First-principles data

According to GGA-PBEsol, orthorhombic intermetallic YSc₂Cu [Cmcm] has a near-Fermi-level density of states (DOS, window half-width ≈ 0.2 eV) of 1.209 states/eV per atom, an isotropic shear modulus μ (Hill approximation) of 23.36 GPa, a modulus of elasticity (Hill average) of 62.24 GPa, a Poisson's ratio from the Hill-averaged bulk and shear moduli of 0.332, an isotropic aggregate V_P of 4.529 km/s and a v_t (polycrystal) of 2.272 km/s.
At the r2SCAN meta-GGA level, a (001) slab of intermetallic NiAu₂ (~13 Å thick, outermost Au replaced by Ag) shows a near-Fermi-level density of states (DOS, window half-width ≈ 0.2 eV) of 0.585 states/eV per atom, a spin polarisation near the Fermi level of -44.84 % and a maximum site-projected spin moment of 0.648 μ_B.
According to TM, the (100) surface of VCrFe [P4/nmm] (7.1 Å film) (remark: doubtful) has a near-Fermi-level density of states (DOS, window half-width ≈ 0.2 eV) of 0.876 states/eV per atom, a spin polarisation near the Fermi level of -11.98 % and a maximum site-projected spin moment of 2.642 μ_B.
According to r2SCAN meta-GGA, a (112̄0) slab of titanium indium nitride (Ti₂InN) (≈9-Å-thick layer with the outermost In substituted by Sc, indices in the ordered crystal's lattice basis) has a near-Fermi-level density of states (DOS, window half-width ≈ 0.2 eV) of 0.573 states/eV per atom, a spin polarisation near the Fermi level of 5.42 % and a maximum site-projected spin moment of 0.746 μ_B.